Calculated properties

Within r²SCAN with half a core hole, an O atom (of a hydroxyl; neighbours Ga at 1.87 Å (which has 4 O), Ga at 2.26 Å (5 O), In at 2.32 Å (6 O); H at 0.993 Å; 0.99 Å from the defect) at interstitial H (charge +1; as a hydroxyl; nearest metals Zn at 2.3 Å, Zn at 2.4 Å, Ga at 2.4 Å, Ga at 2.5 Å and In at 3.0 Å) in amorphous In-Ga-Zn oxide (In:Ga:Zn = 2:3:1) (remark: such values missed their lab check; a learned potential made the glass) is found to have a shift in the O K-edge absorption threshold with respect to the same atom without the defect of 1.84 eV and an O K-edge NEXAFS centroid shift referenced to the same atom without the defect of 1.43 eV.
Within RPBE on rescaled r²SCAN geometries, diffusion of interstitial boron in tetragonal dititanium nitride (P4$_2$/mnm) (remark: not checked against measurements) is found to have a classical migration barrier in the [001] direction (no zero-point correction) of 0.53 eV and a migration energy E$_m$ along [001] including r2SCAN ZPE of 0.50 eV.
A free-standing 1.83 nm thick (112) film of Al3Ti (I4/mmm) (D022 structure, 8 atomic layers) was studied in PBEsol on rescaled r²SCAN geometries (remark: functionals differ widely on its moments), where its N(E$_F$) equals 0.518 states/(eV atom).
A C atom (bonded to H and 2 C; one of 2 alike) of intact adsorbed pyrrole on adsorbate-free cubic-phase TaN(100) with structural distortion (surface concentration Γ = 0.65 nm⁻²) was studied in PBEsol ΔSCF on r²SCAN+rVV10 geometries (remark: its lab check passed, but had no case like this; the thin slab distorts; the surface is metastable, as it has a lower form; the slab is probably too thin, so it may be 0.4 eV off), where its BE(C 1s) relative to the Fermi edge with single-line experimental calibration equals 284.66 eV.
Within r²SCAN+rVV10, the reaction Si-C + HCl → Si-Cl + H-C of one molecule with one Si-C bond in amorphous silicon oxycarbide with 9% C and no H (modelled as Si42C10O64) (at one 1.89 Å bond picked as typical, with the attacked Si bonded to 2 O and 2 C, and the leaving C to 4 Si at angles of 82°, 112° and 120° to the bond, at the transition state) (remark: the glass is a bond-switching model) is found to have an imag. freq. (rest of host fixed) of 1041 cm-1, a d(Si–C) between the attacked and leaving atoms of 2.12 Å, a distance from the molecule-derived Cl to the attacked Si site of 2.70 Å, a distance of the transferred hydrogen atom from the molecule's chlorine atom of 1.75 Å and an internuclear distance r from the migrating H to the leaving-group C of 1.39 Å.
The complex formed by lanthanum substituting for zirconium and yttrium substituting for zirconium in tetragonal zirconium silicate (I4$_1$/amd) (lowest-energy configuration for each charge state) was studied in HSE06 (remark: the supercell may bias an open shell's anisotropy; it may have changed its form; not checked against measurements), where its strain-induced shift in formation energy under +2% in-plane biaxial strain on (001), charge state q = 0 equals -775 meV.
An N atom (in C6H17HfN3; bonded to 2 C and Hf, and to Hf of the surface; N-C 1.38 to 1.47 Å, N-Hf 2.25 Å, N-surface Hf 2.39 Å) of the adsorbed product of the step O-Hf(NMe2)3* + O → O-Hf(NMe2)2(NMeCH2)* + OH (earlier: Hf(NMe2)4 binds at O-H and loses NMe2 as HNMe2) on hydroxylated ($\bar{1}$11) surface of monoclinic HfO$_2$ with 2.3 terminal and 2.3 bridging OH groups per nm² (surface concentration Γ = 0.76 nm⁻²) was studied in r²SCAN+rVV10 (remark: the product may have lower forms), where its height z (z = 0 at the top heavy atom of the adsorbate-free surface) equals 0.6 Å.
Si-Ge bond breaking by NH$_2$O⁻(aq) in SiGe modeled as a Si(GeH$_3$)$_2$(OH)-GeH$_3$ cluster (3 additional explicit H₂O, etchant at 1 mol L⁻¹, associative reaction path) was studied in ωB97M-V/C-PCM//B3LYP-D4 (remark: this method missed its lab check; the change with temperature is unreliable; ωB97M-V's barriers for Ge and SiGe are far above those from measured etch rates), where its log₁₀(k$_{TST}$/s⁻¹) per bond (80 °C, [etchant] = 1 M) equals 7.0.
Within harmonic transition-state theory on r²SCAN+rVV10//rev-vdW-DF2, the reaction N2H4* → 2 NH2* on Ru(0001) precovered with 1.9 chd per nm² (1.59 nm² cell, chd: 1,3-cyclohexadiene) (remark: the same calculation in rev-vdW-DF2 missed its lab check on clean surfaces' barriers; any barrier to entering the layer is left out) is found to have a base-10 logarithm of the reaction probability per incident gas molecule at 300 °C, if not blocked by the layer of 0.0.
bulk diffusion of Cl in Ir was studied in RPBE+D4 (remark: the same calculation in r2SCAN missed its lab check), where its relative energy of substitutional Cl, referenced to the most stable Cl state there equals 0.00 eV and its excess energy of the Cl_Ir–V_Ir defect complex over the most favorable Cl state there equals 0.78 eV.
The complex formed by carbon substituting for oxygen and nitrogen substituting for oxygen in alpha-quartz silica (P3$_2$21) (lowest-energy configuration for each charge state) was studied in r²SCAN (remark: depends on the cell's size; not checked against measurements), where its lowest eigenvalue of the elastic dipole tensor in charge state +1, with the Fermi level at the VBM (positive for lattice expansion) equals -12.9 eV, its intermediate principal double-force moment of the defect (elastic dipole, positive = expansive), charge +1, Fermi level at the top of the valence band equals -3.2 eV and its largest principal value of the elastic dipole tensor in charge state +1 with the Fermi level at the VBM (positive for lattice expansion) equals 1.8 eV.
Within ωB97M-V/C-PCM//B3LYP-D4 with no outer waters and a literature proton hydration energy, the aqueous equilibrium [Ce(C2HO4)(H2O)7]²⁺ ⇌ [Ce(C2O4)(H2O)7]⁺ + H⁺ (ligand, in any protonation state: oxalate) (remark: the same calculation in ωB97M-V/SMD missed its lab check) is found to have a −log₁₀ K$_a$ (T = 25 °C) of -4.5.
Within LDA, polar orthorhombic (Pca21) Hf0.5Zr0.5O2 with S on 1.56% of the anion sites (stress-free, one quasi-random Hf16Zr16O63S cell, uniform polarization reversal with oxygen crossing the cation planes, through Pbcm) (remark: not checked against measurements) is found to have a polarization switching barrier of 132.6 meV per formula unit, an energy of the switched state referenced to the as-built state, dopants staying on the same sites of 1.0 meV per formula unit and a c-axis spontaneous polarization, half the polarization change on switching of 63.7 μC/cm2.
Within HSE06, S on C's site next to interstitial C in 4H-SiC (P63mc) (on the quasi-cubic site of C, net spin 1 μB at charge +3 and 0 μB at charge +2, in a metastable form at charge +2) (remark: the pair isn't bound at some charges) is found to have a triple donor level (3+/2+) above E$_v$ of 0.64 eV and a triple donor level (3+/2+) below E$_c$ of 2.50 eV.
Within r²SCAN, an In atom (neighbours O at 2.07, 2.14, 2.14, 2.17 and 2.26 Å; nearest metal In at 3.25 Å; 2.89 Å from the defect) at interstitial H (charge +1; as a hydroxyl; nearest metals Ga at 2.7 Å, In at 2.7 Å, In at 2.8 Å, In at 2.9 Å and In at 3.0 Å) in In-Ga-Zn oxide (amorphous, 4:1:1 metal atomic ratio) (remark: such values missed their lab check, which had only other elements; a learned potential made the glass; includes a lasting rearrangement of the glass) is found to have a ¹¹⁵In quadrupole coupling C_Q (eQV_zz/h) of -256 MHz and an asymmetry parameter η of the electric field gradient tensor of 0.82.
loss of one H atom from adsorbed CH$_3$CHNCH$_3$ to the surface, forming CH$_3$CNCH$_3$* and H*, on Al-terminated NiAl(100) was studied in optB88-vdW//rev-vdW-DF2 (remark: not checked against measurements), where its reaction energy E$_{rxn}$, non-interacting separate adsorbates equals -0.25 eV.
Within rev-vdW-DF2//r²SCAN+rVV10, the reaction CBr4(g) → CBr3* + Br* (dissociative adsorption; CBr3 goes to the In atom and Br to the N atom) at two bonded surface atoms (bare In and bare N) on unpassivated clean InN(10$\bar{1}$0) surface (1.61 nm² supercell) (remark: not checked against measurements) is found to have a reactant adsorption energy (negative if bound) of -1.09 eV and a product energy referenced to the separated reactants of -1.69 eV.
Within transition-state theory on r²SCAN+rVV10, the reaction Si-O + H2S → Si-SH + H-O of one molecule with one Si-O bond in phosphosilicate glass (PSG) with P:Si = 1:8 (Si$_{32}$P$_4$O$_{74}$ model) (for one representative 1.62 Å Si–O bond, attacked Si coordinated by 4 O, leaving O by 2 Si, Si–O–Si angle 141°) (remark: not checked against measurements; the glass is a bond-switching model; other bonds change too; no tunnelling or back reaction) is found to have a log10 prefactor (s⁻¹, incl. ZPE term, 900 °C) of 13.6.
Within r²SCAN, the recoil ejection of TiF from the surface of initially adsorbate-free TiN(100) slab with F added at an areal density of 22.4 nm⁻² (center-of-mass impulse on TiF along the outward normal, with its Ti atom 1.77 Å below the highest atom and 5 Ti-N bonds to the substrate, cell area 0.71 nm², T = 0 K) is found to have an average Ti-N bond length to the surface before the kick of 2.15 Å, a Ti-F bond length within the group before the kick of 1.76 Å, a sum of Bader charges over the group's atoms prior to recoil of 1.49 e, a pre-recoil Bader charge Q$_B$ of the Ti that receives the kick of 2.06 e and an average Bader charge on the bonded N neighbours prior to recoil of -1.59 e.
The reaction Hf-O + HBr → Hf-Br + H-O of one molecule with one Hf-O bond in amorphous HfAl2O5 (at one 2.07 Å bond picked as typical, with the attacked Hf bonded to 7 O, and the leaving O to 1 Al and 2 Hf at angles of 109° and 114° to the bond, in the product) was studied in r²SCAN+rVV10 (remark: a learned potential made the glass; other bonds change too; the molecule splits at another bond first; the attacked bond doesn't fully break), where its Bader effective charge of the Hf being attacked equals 2.61 e, its AIM charge on the departing oxygen atom equals -1.43 e, its AIM charge on the bromine atom from the reactant molecule equals -0.62 e and its Bader charge q(H) of the transferred atom equals 0.66 e.
The complex formed by sulfur at a substitutional site and interstitial fluorine in germanium (total spin moment of 1 μB in the 0 charge state and 0 μB in the -1 charge state) was studied in HSE06 + one-dimensional multiphonon theory (remark: one charge is never the lowest (negative U); it has rearranged away from the named sites; one vibration describes it poorly; such values missed their lab check badly, and real capture can be far faster), where its direct multiphonon electron capture cross-section at 300 K, charge state 0 equals 1.7e-15 cm², its direct multiphonon electron capture cross-section at 150 K, charge state 0 equals 2.2e-16 cm², its direct multiphonon electron capture cross-section at 450 K, charge state 0 equals 2.8e-15 cm², its direct multiphonon rate coefficient for electron capture at T = 300 K into the defect with initial charge q = 0 equals 4.2e-08 cm³/s and its apparent activation energy for thermally activated electron capture, from σ$_n$(T) near 300 K, capture at charge 0 equals 0.05 eV.
Within r²SCAN, an O atom (bonded to 1 In and 3 Zn; 3.37 Å from the defect) at an O vacancy holding two H (charge 0; as two H on metals; the missing O was bonded to 2 In and 1 Zn; nearest metals Zn at 1.8 Å, In at 1.9 Å, In at 2.4 Å, In at 3.1 Å and Zn at 3.6 Å) in amorphous indium zinc oxide with an atomic In:Zn ratio of 1:2 (remark: not checked against measurements; a learned potential made the glass; with the core hole its sign may differ) is found to have an initial-state O 1s core-level binding energy shift relative to the O average in the defect-free film of 0.39 eV and an initial-state O 1s core-level binding energy shift relative to the same atom in the defect-free structure of -0.02 eV.
The reaction Pt(MeCp)Me3 → Pt(MeCp)Me2* + Me* (dissociative adsorption) on bare Pt(111) surface (1.07 nm² supercell) was studied in r²SCAN+rVV10 (remark: crowded by its periodic images; its electronic state is in doubt), where its TS bond length of the Pt–C bond that is cleaved equals 2.27 Å and its lower bound on ν‡ (imaginary mode, absolute value) equals 211 cm-1.
Within rev-vdW-DF2, the band of the scissor of AsH2 bonded to Si (one mode per cell) at the reacting site after the step AsH3(g) → AsH2* + H* (at the two atoms of one dimer (bare Si and bare Si)) on silicon (001) (clean, 2x1 reconstruction) (2.4 nm² surface cell) (remark: not checked against measurements; the product may have lower forms) is found to have an IR intensity per cell from the dynamic dipole normal to the surface of 0.3 km/mol.
the reaction [CH3][N]1[Si]2[N]([CH3])[C]12[CH3]* → cyclo[C(CH3)N(CH3)SiN(CH3)]* on Co(0001) was studied in harmonic transition-state theory on rev-vdW-DF2 (remark: this method missed its lab check on barriers; an earlier saddle may be higher; further bonds break past the saddle), where its log10 k$_f$(200 °C) in s⁻¹ equals 3.3, its log10 k$_f$(300 °C) in s⁻¹ equals 4.3, its log10 k$_f$(400 °C) in s⁻¹ equals 5.1 and its log10(k$_{rev}$/s⁻¹) at 300 °C equals 10.4.
Within r²SCAN on HSE06 geometries, zinc substituting for boron in cubic boron nitride (F$\bar{4}$3m) (charge +1, spin 1, about C3v symmetry, nucleus: N with 3 B at 1.52 to 1.54 Å and 1 Zn at 1.83 Å, with the most spin, mean of 3 alike) (remark: in a test radical the isotropic part was over 25% off the all-electron value) is found to have an a$_{iso}$(¹⁴N) of 7.31 MHz and an axial part b of the ¹⁴N hyperfine interaction (A∥ = a$_{iso}$ + 2b) of 6.17 MHz.
Within r²SCAN, cubic cobalt disilicide (Fm$\bar{3}$m) (CaF2-type, under uniaxial tensile stress along [211]) (remark: past the first instability in r2SCAN) is found to have a lateral strain in the [01$\bar{1}$] direction at 17.5% elongation of -9.0 %, a lateral strain in the [01$\bar{1}$] direction at 20% elongation of -9.7 %, a lateral strain in the [01$\bar{1}$] direction at 22.5% elongation of -10.5 %, a lateral strain in the [01$\bar{1}$] direction at 25% elongation of -11.6 %, a lateral strain in the [01$\bar{1}$] direction at 26.2% elongation of -12.2 % and a lateral strain in the [01$\bar{1}$] direction at 27.5% elongation of -13.5 %.
A Ga atom (neighbours O at 1.81, 1.82, 1.86 and 1.88 Å; nearest metal Ga at 2.76 Å; 7.75 Å from the defect) at an O vacancy holding one H (charge 0; as H on metal; the missing O was bonded to 2 Ga and 1 Zn; nearest metals Ga at 1.8 Å, Ga at 1.8 Å, Zn at 2.2 Å, Ga at 3.0 Å and Zn at 3.1 Å) in amorphous Ga-Zn oxide (Ga:Zn = 2:1) was studied in r²SCAN (remark: a learned potential made the glass; this form is never the stable one in HSE06), where its atomic s spin population ρ$_s$ in the PAW sphere equals 0.002 electrons, its p-projected spin density integrated over the atomic PAW sphere equals 0.001 electrons and its d-orbital spin population in the atom's PAW sphere equals 0.001 electrons.
the gas-phase dissociative ionization e⁻ + GaCpMe2 → GaCpMe⁺ + CH3 + 2 e⁻ was studied in CCSD(T)//ωB97X-D3(BJ) (remark: not checked against measurements), where its 0 K thermochemical threshold energy equals 8.51 eV.
Within PW6B95-D3(BJ)//ωB97X-D3(BJ), the gas-phase abstraction Rh(EtCp)(chd) + CH3 → Rh(cyclo[C(CH2CH2)CHCHCHCH])(chd) + CH4 (chd: 1,3-cyclohexadiene) (remark: the same calculation in ωB97M-V missed its lab check on activation energies) is found to have a Δ‡H at 298 K (doublet PES, referenced to separated reactants) of 42.5 kJ/mol.
C on S's site next to C on S's site in 2H-WS2 (P63/mmc) (2H polytype, at the measured lattice, charge -1, D3h symmetry, local vibrational mode: the highest of 5, shared by the defect's C and C, 2-fold degenerate) was studied in PBEsol, where its harmonic frequency equals 710 cm-1.
Within r²SCAN with semicore states, an O atom (bonded to 1 In, 1 Ga and 2 Zn at 1.82 to 2.17 Å) in amorphous In-Ga-Zn oxide (In:Ga:Zn = 1:2:1) (defect-free, quenched sample 6) (remark: such values missed their lab check; a learned potential made the glass) is found to have a ¹⁷O quadrupole coupling C_Q (eQV_zz/h) of 2.41 MHz.